HSE06 hybrid DFT run on hexagonal Laves phase ZrV2, (10-10)-oriented surface, 13.4 Å slab finished: work function = 3.56 eV
r2SCAN meta-GGA run on Cu3Au-type TiIr3, (111)-oriented surface, 11.1 Å slab finished: average nearest-neighbor distance = 2.653 angstrom, vertical distance between the film's topmost and bottommost nuclei = 8.765 angstrom, shortest interatomic distance = 2.633 angstrom
DFT (PBEsol) run on rutile TiO2 in P42/mnm finished: computed E_gap = 1.87 eV; vs experiment: band gap 3.05 eV (rutile, 298 K)
TM run on HfZrTa2Te8 in No. 164, neutral Te interstitial, calculated in a cell of 36 atoms (remark: doubtful: the cells may differ in a second way, such as a distortion that only some of them made, so their differences needn't come from the stated change) finished: DOS near E_F (about ±0.4 eV) = 0.444 states/eV per atom
DFT-LDA run on KInS in No. 63, (001)-oriented surface, 9.0 Å slab finished: IP = 4.03 eV
r2SCAN+SOC run on Pt3Te2 in No. 155, (10-11)-oriented surface, 14.1 Å slab finished: work function = 4.52 eV
optB88-vdW run on La2Ag4ZnAl3 in C222, Si substituting for Al (4-fold site), 1 in 9 finished: DOS near E_F (about ±0.4 eV) = 0.629 states/eV per atom
N12 run on YScO3 in No. 62, Re incorporated on the Sc sublattice, 1-in-8 replacement finished: total spin moment per cell = 2 μB, largest local magnetic moment (spin contribution) = 1.453 μB